DFT results

* hexagonal boron nitride, $\mathrm{Mg_{B}}$, at the measured lattice, charge +1, spin 1, about C3v symmetry, nucleus: B with 3 N at 1.44 to 1.45 Å, 3.43 Å from the atom with the most spin, mean of 3 alike: PBEsol on HSE06 geometries ¹¹B isotropic HFCC 0.00 MHz, dipolar hyperfine coupling T of ¹¹B (A∥ = a$_{iso}$ + 2T) 0.28 MHz, boron-11 quadrupole coupling constant (QCC) 3.46 MHz, spin density integrated over the atom's Voronoi cell 0.000 electrons